{"formula": "α-B2O3", "sg": "P3_121, #152", "xc": "r2SCAN+rVV10//rev-vdW-DF2", "remark": "has imaginary modes; on a k-mesh that can miss the band edges", "computed band gap [eV]": 7.32, "lab value": "band gap = 9.0 eV (α, hexagonal)"}